AuPd2Si4 (space group R-3m, no. 166), neutral Pd antisite on the Si site (6-fold site), cell size N_atoms = 28
functional: PBEsol
density of states within about 0.4 eV of the Fermi level: 0.345 states/eV per atom

CdCl2-type Br2Cd (space group R-3m, no. 166), nanosheet, 1 monolayer
functional: r2SCAN+D3(BJ)
electron affinity: 3.6 eV

LuPb2 (space group I4/mmm), (110) surface, 10.9 Å film
functional: r2SCAN+SOC
density of states within about 0.2 eV of the Fermi level: 0.876 states/eV per atom

Co5Cu2 (space group Immm), (100) surface, 6.2 Å film
functional: BEEF-vdW
remark: doubtful
spin polarisation near the Fermi level: -73.71 %

BiFO2Pb (001) (space group P2_1/m, no. 11), d_slab = 14.4 Å
functional: HISS
ionization energy: 5.5 eV

HfZrTa2Ge2 (space group I4mm), Nb substituting for Ta, 1 in 10
functional: PBEsol
substitution energy: -0.2 eV

Zr4O4TeS3 (space group I4mm)
functional: HSE06+D3
volume: 17 Å³/atom

GeMg2PtSr (space group I4mm, no. 107), neutral Sr vacancy, supercell size: 25 atoms, reference: pure elements
functional: HSE06
remark: doubtful: it includes the strain energy of another functional's geometry
defect formation energy: 3.5 eV

Bi5Sb7, thin (010)-oriented layer, ~13 Å thick ({11-20} of the parent hexagonal lattice), outermost Sb replaced by Sn
functional: r2SCAN
density of states within about 0.2 eV of the Fermi level: 0.346 states/eV per atom

Cl3CuRb (100) (space group I4/mcm, no. 140), d_slab = 10.5 Å
functional: r2SCAN
work function: 6.5 eV

C3Lu2N6 (space group R32, no. 155)
functional: HSE12
theoretical widest gap near the Fermi level: 5.368 eV
theoretical gap between filled and empty levels: 5.368 eV

CuIr2Nb (space group I4/mmm, no. 139)
functional: r2SCAN
density of states within about 0.2 eV of the Fermi level: 0.530 states/eV per atom
mean Fermi velocity: 5.333 10⁵ m/s

SrCaMgPSb (space group Cc), neutral Mg-on-Sr antisite, 30-atom cell
functional: CAM-B3LYP
theoretical widest gap near the Fermi level: 4.188 eV
theoretical gap between filled and empty levels: 4.188 eV

RhPt2Ga2 (space group P-3m1)
functional: PBEsol
volume: 15 Å³/atom

Ge2La3Pt4 (space group C2/m, no. 12), neutral La vacancy (site 2 of 2), supercell size: 27 atoms, reference: pure elements
functional: BLYP
remark: doubtful: it includes the strain energy of another functional's geometry
defect formation energy: 3.1 eV

Mg2CdHgSe4 (space group Cm), (010) surface, 4.3 Å film
functional: HISS+SOC
ionization energy: 6.8 eV

C2Mo2V (11-20) (space group R-3m, no. 166), d_slab = 8.9 Å
functional: LDA
remark: doubtful: it includes the strain energy of another functional's geometry
surface energy: 3.5 J/m2

HfNTi2 (space group Cmmm, no. 65), Si-for-Ti substitution, site fraction 1/18
functional: HSE06
density of states within about 0.4 eV of the Fermi level: 0.364 states/eV per atom

Cu3Zr4 (space group I4/mmm, no. 139)
functional: EAM (force field)
lowest optical phonon at the zone centre (negative if imaginary): 64.04 cm⁻¹

CuIn2Sn2 (010) (space group C2/c, no. 15), d_slab = 11.5 Å
functional: PBEsol
work function: 4.0 eV

IrPt7 (space group Fm-3m, no. 225), neutral Pt vacancy (next to 2 Ir and 10 Pt), cell size N_atoms = 32
functional: r2SCAN
density of states within about 0.4 eV of the Fermi level: 1.376 states/eV per atom

MgY2CoC (space group P4/mmm), Pd substituting for Co, 25% Pd
functional: vdW-DF3-opt2
density of states within about 0.4 eV of the Fermi level: 0.656 states/eV per atom

CdKRbSn (space group Amm2, no. 38)
functional: HSE06
theoretical band gap: 0.4 eV

P4Ru6Sc (space group P-6m2, no. 187), neutral H interstitial, supercell size: 33 atoms, reference: pure elements
functional: PBEsol
defect formation energy: 0.3 eV

In2Mg3Ni2 (11-20) (space group R-3m, no. 166), d_slab = 11.2 Å
functional: rev-vdW-DF2
work function: 4.3 eV

CrRh3 (space group Pm-3m, no. 221), Pt-for-Rh substitution, 16.7% Pt substitution
functional: r2SCAN
lattice constant a: 3.801 Å
mean distance from the doped site to its 12 nearest neighbours: 2.688 Å
change in volume per atom: 1.128 %

CuHf4RhTi3Zr3 (space group R3m, no. 160)
functional: r2SCAN
density: 9.169 g/cm³
mean distance to the nearest neighbour: 2.724 Å
lattice constant a: 5.739 Å
lattice constant c: 24.72 Å
mean distance from Rh to its 6 nearest neighbours: 2.636 Å
mean distance from Cu to its 6 nearest neighbours: 2.653 Å

Al3Sb3Ti10 (space group P-62m, no. 189), As-for-Sb substitution, site fraction 1/6
functional: r2SCAN
lattice constant a: 7.828 Å
lattice constant c: 5.288 Å
mean distance from the doped site to its 11 nearest neighbours: 2.780 Å
change in volume per atom: -1.418 %

BiIn4Sb3 (space group P-43m, no. 215)
functional: GAM
volume: 40 Å³/atom

AgBaMg (001) (space group Pnma, no. 62), d_slab = 17.9 Å
functional: HSE12s
remark: doubtful
density of states within about 0.2 eV of the Fermi level: 0.651 states/eV per atom

BaGeLi2O4 (100) (space group I-42m, no. 121), d_slab = 13.4 Å
functional: rVV10
ionization energy: 5.9 eV

Al5N6Sc (10-10) (space group P31m, no. 157), d_slab = 14.3 Å
functional: optB86b-vdW
ionization energy: 6.1 eV